First-principles data

| Formula | Theory | Result |
|---|---|---|
| junction between CdSe and CdSSe (Se fraction 0.75), strained to GaSb (001) | HSE06 + SOC | conduction band offset (CdS0.25Se0.75 relative to CdSe) 0.015 eV; valence band offset (CdSe relative to CdS0.25Se0.75) 0.080 eV; computed bandgap of CdSe 1.388 eV; computed bandgap of CdS0.25Se0.75 1.483 eV |
| junction between CdMgTe (Cd fraction 0.1875) and MgTe, strained to Hg0.6875Cd0.3125Te (001) | HSE06 + SOC | conduction band offset (MgTe relative to Cd0.1875Mg0.8125Te) 0.253 eV; valence band offset (Cd0.1875Mg0.8125Te relative to MgTe) 0.138 eV; computed bandgap of Cd0.1875Mg0.8125Te 2.537 eV; computed bandgap of MgTe 2.928 eV |